Formula & Symmetry & System & Functional & Remark & Result \\
\hline
p(2×2)-O on Ru(0001) at a quarter monolayer in hcp hollows & - & band of the antisymmetric C-H stretch of CH3 bonded to Al and Ru (one mode per cell) at the reacting site after the step AlMe3 → AlMe2* + Me*, A$_{cell}$ = 1.0 nm² & DFT (PBEsol) & not checked against measurements; the product may have lower forms & infrared intensity (per cell, field normal to the surface) 0.0 km/mol \\
Si2=N• dangling bond near the Si$_3$N$_4$/polar GaN interfaces & - & 4.6 Å into amorphous Si$_3$N$_4$ from interface 2 (N face, (000$\bar{1}$), of GaN) & HSE06 hybrid DFT & one site in one model; this method missed its lab check & transition level above valence band of GaN (0/-1) 1.33 eV \\
hexagonal TiB$_2$ & P6/mmm & (11$\bar{2}$0)-oriented surface, AlB$_2$-type structure, 16.6 Å slab relaxed in a 1×1 surface cell, cleaved between planes 1.51 Å apart, mixed Ti/B termination on both faces, for the topmost Ti atom & r2SCAN meta-GGA & - & outward displacement from the bulk site 0.01 Å; lateral displacement from the bulk site 0.00 Å; Bader charge 1.49 e; shortest Ti-B distance 2.366 Å \\
beta-Ga$_2$O$_3$ & - & cobalt substitutional on gallium, Ga site with O coordination number 6 and average bond distance 2.00 Å, supercell moment 2 μB for charge 0, 3 μB for charge -1, metastable atomic arrangement for charge 0 & HSE06 hybrid DFT & a lower electronic state was found; the host also self-traps holes; from an extrapolated curve; such barriers missed their lab check, and real ones can be far lower & classical capture barrier from the configuration-coordinate curves (hole capture at charge -1) 0.24 eV \\
otherwise H-covered 3C-SiC(001)-2×1 & - & reaction PH2* → PH* + H* (decomposition of an adsorbed fragment; the group's H moves to a surface Si atom that is bonded to its site) at the two atoms of one dimer (Si-PH2 and bare Si), 1.52 nm² cell & ωB97M-V//r²SCAN+rVV10 & not checked against measurements; the reference surface relaxed to a lower form & reaction energy -0.32 eV \\
sublimation Hf2(thd)2(OiPr)6(s) → Hf2(thd)2(OiPr)6(g) & - & molecular crystal, s.g. P$\bar{1}$, 1 formula unit per primitive cell, crystallographic disorder resolved into an ordered model & PBE0-D4//rev-vdW-DF2 & the same calculation in rev-vdW-DF2 missed its lab check on differences between like compounds & static sublimation energy (no vibrations) 155.4 kJ/mol; sublimation enthalpy at 298 K 153.7 kJ/mol; D4 dispersion part of the static sublimation energy 190.5 kJ/mol \\
Me3In on the clean (110) face of RuO$_2$ & - & non-dissociative adsorption, θ = 0.85 nm⁻² & r²SCAN+rVV10 & the slab's magnetism is unchecked; the slab's magnetism is probably much exaggerated; at best metastable, as a reacted form is lower in r2SCAN+rVV10 & deformation energy of the surface 0.12 eV; deformation energy of the adsorbate 0.46 eV; interaction energy of the deformed adsorbate and surface -2.05 eV; nonlocal dispersion term of the adsorption energy -0.52 eV \\
TaN & P-62m & ε-phase structure, in tension along [2-1-10], other stresses relaxed & RPBE & not checked against measurements & engineering tensile strain at the peak stress 20 % \\
m-HfO$_2$ & - & hydrogen–titanium complex ($\mathrm{H_{i}}$–$\mathrm{Ti_{Hf}}$), charge 0, C1 symmetry, local vibrational mode: the highest of 3, mainly a stretch of O-H & PBEsol at r²SCAN's lattice & rough, as the stretch pulls hard on its neighbours & harmonic wavenumber 3013 cm-1 \\
Ga–Sb bond cleavage in Ga(OH)$_2$(H$_2$O)-SbH$_2$ (a cluster model of GaSb) by HBr in aqueous solution & - & 3 extra explicit H2O, [preassociated etchant] = 1 M, via initial coordination of the entering group to the metal & ωB97M-V/SMD//B3LYP-D4 & this method missed its lab check; includes the metal's uptake of water; the metal may hold too few waters & electronic energy of the product complex relative to the separated reactants -74.8 kJ/mol \\
Cu substituting for Al at the coincidence interface of NiAl(110) with Ru(0001) & - & substituting on the most open Al site, one solute atom per 0.93 nm², matched at 8:15 surface cells, rotated by 30°, Ru strained by -0.2% and -2.2% & r2SCAN meta-GGA & not checked against measurements; an idealized interface, with no sites tried inside the Ru & segregation energy from a substitutional site in bulk NiAl (negative if bound) 0.21 eV \\
bare W(100) & - & one impact of a neutral 25 eV He atom, incident along the normal, on a line that passes 0.55 Å from W at the top and 1.49 Å from W 1.5 Å below the top, slab at 0 K & RPBE molecular dynamics & not checked against measurements; the slab relaxed to another structure in this functional; one trajectory, not a mean & number of the slab's bonds left broken 0.00 \\